{"compound": "Zr5Pt2In4", "space_group": "Pnma", "method": "r²SCAN", "theoretical density [g/cm^3]": 9.43, "signed distance to the hull of all other phases (positive above) [meV/atom]": -3, "cohesive energy (E_coh) [eV atom⁻¹]": 5.21, "DOS(E_F) [per eV per atom]": 0.44}
{"compound": "Ni7Pd2B8", "space_group": "C2/m", "method": "r²SCAN", "theoretical density [g/cm^3]": 8.05, "signed distance to the hull of all other phases (positive above) [meV/atom]": 39, "cohesive energy (E_coh) [eV atom⁻¹]": 5.53, "DOS(E_F) [per eV per atom]": 0.27}
{"compound": "TiTa2Si6", "space_group": "C222, #21", "method": "r²SCAN", "theoretical density [g/cm^3]": 7.47, "signed distance to the hull of all other phases (positive above) [meV/atom]": -8, "DOS(E_F) [per eV per atom]": 0.21}
{"compound": "Ba2ZnGa", "space_group": "P21/m, #11", "method": "r²SCAN", "theoretical density [g/cm^3]": 4.94, "signed distance to the hull of all other phases (positive above) [meV/atom]": 6, "cohesive energy (E_coh) [eV atom⁻¹]": 2.43, "DOS(E_F) [per eV per atom]": 0.71}
{"compound": "InGa7Sb8", "space_group": "F-43m, #216", "method": "r2SCAN+rVV10", "theoretical density [g/cm^3]": 5.61, "signed distance to the hull of all other phases (positive above) [meV/atom]": 10, "cohesive energy (E_coh) [eV atom⁻¹]": 3.08}
{"compound": "Ra2Ba2O(O2)3", "space_group": "Pmma, #51", "method": "r2SCAN+rVV10", "theoretical density [g/cm^3]": 6.79, "signed distance to the hull of all other phases (positive above) [meV/atom]": 25, "cohesive energy (E_coh) [eV atom⁻¹]": 4.72}
{"compound": "Y3Hg2Ga4Ge2", "space_group": "P-3m1, #164", "method": "r²SCAN", "theoretical density [g/cm^3]": 7.54, "signed distance to the hull of all other phases (positive above) [meV/atom]": 110, "cohesive energy (E_coh) [eV atom⁻¹]": 3.45, "DOS(E_F) [per eV per atom]": 0.33}
{"compound": "tungsten difluoride dioxide", "space_group": "Cmcm, #63", "method": "r2SCAN+rVV10", "theoretical density [g/cm^3]": 6.78, "cohesive energy (E_coh) [eV atom⁻¹]": 5.81}
{"compound": "BaSrO2", "space_group": "R-3m, #166", "method": "r²SCAN", "theoretical density [g/cm^3]": 5.57, "signed distance to the hull of all other phases (positive above) [meV/atom]": 23, "cohesive energy (E_coh) [eV atom⁻¹]": 5.22}
{"compound": "Ni5AlSi", "space_group": "P4/mmm, #123", "method": "r²SCAN", "theoretical density [g/cm^3]": 7.22, "signed distance to the hull of all other phases (positive above) [meV/atom]": 68, "cohesive energy (E_coh) [eV atom⁻¹]": 4.91, "DOS(E_F) [per eV per atom]": 0.65}
{"compound": "In2Se3", "space_group": "P-3m1", "method": "r2SCAN+rVV10", "theoretical density [g/cm^3]": 5.99, "signed distance to the hull of all other phases (positive above) [meV/atom]": 20, "cohesive energy (E_coh) [eV atom⁻¹]": 3.33, "expt.": "In2Se3 (phase not stated): density 5.67 g/cm³ (300 K), cohesive energy 3.05 eV per atom (heats of formation)"}
{"compound": "Mo3NiPt2", "space_group": "Pmmn, #59", "method": "r²SCAN", "theoretical density [g/cm^3]": 14.12, "signed distance to the hull of all other phases (positive above) [meV/atom]": 18, "cohesive energy (E_coh) [eV atom⁻¹]": 5.69, "DOS(E_F) [per eV per atom]": 0.74}
{"compound": "Rb3HTe", "space_group": "Pm-3m, #221", "method": "r2SCAN+rVV10", "theoretical density [g/cm^3]": 3.75, "signed distance to the hull of all other phases (positive above) [meV/atom]": -31, "cohesive energy (E_coh) [eV atom⁻¹]": 2.33}
{"compound": "yttrium sulfide", "space_group": "Pnma, #62", "method": "r2SCAN+rVV10", "theoretical density [g/cm^3]": 4.25, "signed distance to the hull of all other phases (positive above) [meV/atom]": 6, "cohesive energy (E_coh) [eV atom⁻¹]": 6.00, "expt.": "Y2S3 (P21/m): cohesive energy 5.91 eV per atom (heats of formation); Y2S3 (monoclinic, P21/m): density 3.87 g/cm³ (theoretical density)"}
{"compound": "Mo3CrSi8", "space_group": "P4/mmm, #123", "method": "r²SCAN", "theoretical density [g/cm^3]": 6.02, "signed distance to the hull of all other phases (positive above) [meV/atom]": 22, "cohesive energy (E_coh) [eV atom⁻¹]": 5.21, "DOS(E_F) [per eV per atom]": 0.07}
{"compound": "BaSr16Bi7Sc7WO48", "space_group": "P-1, #2", "method": "HSE", "theoretical density [g/cm^3]": 6.35, "signed distance to the hull of all other phases (positive above) [meV/atom]": 33}
{"compound": "Ag2HgGeS4", "space_group": "Pc, #7", "method": "r²SCAN", "theoretical density [g/cm^3]": 5.53, "signed distance to the hull of all other phases (positive above) [meV/atom]": -9, "cohesive energy (E_coh) [eV atom⁻¹]": 3.04, "expt.": "Ag2HgGeS4 (orthorhombic): density 5.629 g/cm³ (calculated from X-ray cell)"}
{"compound": "indium borate", "space_group": "Cmcm, #63", "method": "r2SCAN+rVV10", "theoretical density [g/cm^3]": 5.31, "cohesive energy (E_coh) [eV atom⁻¹]": 5.78}
{"compound": "SrCa2Br2F4", "space_group": "I4/mmm, #139", "method": "r²SCAN", "theoretical density [g/cm^3]": 3.93, "signed distance to the hull of all other phases (positive above) [meV/atom]": 48, "cohesive energy (E_coh) [eV atom⁻¹]": 4.94}
{"compound": "Sr4Bi2O", "space_group": "I4mm, #107", "method": "r2SCAN+rVV10", "theoretical density [g/cm^3]": 5.95, "signed distance to the hull of all other phases (positive above) [meV/atom]": -72, "cohesive energy (E_coh) [eV atom⁻¹]": 3.97}
{"compound": "Ti4F15", "space_group": "P21", "method": "r2SCAN+U+rVV10", "theoretical density [g/cm^3]": 2.50, "signed distance to the hull of all other phases (positive above) [meV/atom]": 28}
{"compound": "ScZr2Co3Sb3", "space_group": "Imm2", "method": "r²SCAN", "theoretical density [g/cm^3]": 7.62, "signed distance to the hull of all other phases (positive above) [meV/atom]": 57, "cohesive energy (E_coh) [eV atom⁻¹]": 4.84, "DOS(E_F) [per eV per atom]": 0.85}
{"compound": "Ac2AsSe", "space_group": "P4/mmm, #123", "method": "r²SCAN", "theoretical density [g/cm^3]": 7.79, "signed distance to the hull of all other phases (positive above) [meV/atom]": 12, "cohesive energy (E_coh) [eV atom⁻¹]": 5.13, "DOS(E_F) [per eV per atom]": 0.34}
{"compound": "CsLiHfTeS2", "space_group": "Cmcm, #63", "system": "ISPIN = 1", "method": "r2SCAN+rVV10", "theoretical density [g/cm^3]": 5.09, "cohesive energy (E_coh) [eV atom⁻¹]": 4.45}
{"compound": "CsTa14W2Si16N40", "space_group": "Amm2, #38", "method": "r²SCAN", "theoretical density [g/cm^3]": 7.05, "signed distance to the hull of all other phases (positive above) [meV/atom]": 36, "cohesive energy (E_coh) [eV atom⁻¹]": 6.63, "DOS(E_F) [per eV per atom]": 0.13}
{"compound": "InTi6O4N4", "space_group": "P21/m, #11", "method": "r²SCAN", "theoretical density [g/cm^3]": 4.68, "signed distance to the hull of all other phases (positive above) [meV/atom]": 88, "cohesive energy (E_coh) [eV atom⁻¹]": 6.35, "DOS(E_F) [per eV per atom]": 0.39}
{"compound": "Li2CuF4", "space_group": "Fd-3m, #227", "method": "r2SCAN+rVV10", "theoretical density [g/cm^3]": 3.65, "signed distance to the hull of all other phases (positive above) [meV/atom]": 113, "cohesive energy (E_coh) [eV atom⁻¹]": 4.07}
{"compound": "lanthanum tantalate", "space_group": "I41/amd, #141", "method": "r²SCAN", "theoretical density [g/cm^3]": 6.42, "signed distance to the hull of all other phases (positive above) [meV/atom]": 98, "cohesive energy (E_coh) [eV atom⁻¹]": 7.30}
{"compound": "ThB2C", "space_group": "R-3m", "method": "r²SCAN", "theoretical density [g/cm^3]": 8.89, "signed distance to the hull of all other phases (positive above) [meV/atom]": -6, "cohesive energy (E_coh) [eV atom⁻¹]": 7.08, "DOS(E_F) [per eV per atom]": 0.17}
{"compound": "Zr2O3Te", "space_group": "Pcca, #54", "method": "r2SCAN+rVV10", "theoretical density [g/cm^3]": 6.43, "cohesive energy (E_coh) [eV atom⁻¹]": 6.92}
{"compound": "BaSr5V2O8(AsO4)2", "space_group": "P-1, #2", "method": "r²SCAN", "theoretical density [g/cm^3]": 4.84, "signed distance to the hull of all other phases (positive above) [meV/atom]": 3, "cohesive energy (E_coh) [eV atom⁻¹]": 5.57}
{"compound": "Ca3La3RuPd5Sn3", "space_group": "Amm2, #38", "method": "r²SCAN", "theoretical density [g/cm^3]": 7.23, "signed distance to the hull of all other phases (positive above) [meV/atom]": 91, "cohesive energy (E_coh) [eV atom⁻¹]": 4.38, "DOS(E_F) [per eV per atom]": 0.52}